First-principles data

orthorhombic Ni$_{3}$Sb$_{2}$ (space group Ibam, orthorhombic) / r2SCAN meta-GGA / formation energy -0.12 eV/atom
SrNiIrP2 (space group I-4m2), 193Ir Mössbauer spectrum / r2SCAN meta-GGA / isomer shift against Ir metal (Ir) 0.22 mm/s